When FeBaO3 [P4/mbm] is calculated with DFT (r2SCAN), the formation energy is -2.20 eV per atom.

We ran DFT (r2SCAN) on the (110) surface of AgAlTe2 [I-42d] and found that its ionization potential is 5.62 eV.

We ran AMSET (on r²SCAN's bands) on 2H-molybdenum ditelluride [P63/mmc] and found that its mobility of electrons in the cell is 598.6 cm²/(V s) and its mobility of holes in the cell is 138.8 cm²/(V s).

We ran hybrid DFT (HSE06) on hexagonal antiperovskite Ba3SbN and found that its calculated least direct gap is 1.43 eV.

We ran DFT (r2SCAN) on Cr3Ta2B4 [C2/m] and found that its largest atomic moment is 1.38 μB, its magnetisation is 0.00 T, its size of the spin polarisation at Fermi level is 0.00 % and its lead of parallel spins over the best other order is -22 meV per magnetic atom.

When popovite (Cu5O10As2) is calculated with r²SCAN+U, the shear modulus is 45 GPa and the Young's modulus is 115 GPa.

We ran r²SCAN+rVV10 on the (11-1) facet of Tl8S3I2 [C2/m] and found that its surface energy is 0.28 J/m².

We ran DFT (r2SCAN) on ordered Mg3.75Hg0.25In [P4/mmm] and found that its net magnetic moment is 0.00 μB per atom.